Computed values

Q: What does r²SCAN+rVV10 give for Sn-alloyed polar Pca2₁ HfO2 with Sn on 6.25% of cation sites ((111) film, +2% biaxial strain, one Hf30Sn2O64 SQS)?
A: The Z*(Sn), mean is 4.48 e, the Z*(Hf), mean is 5.19 e and the Z*(O), mean is -2.57 e.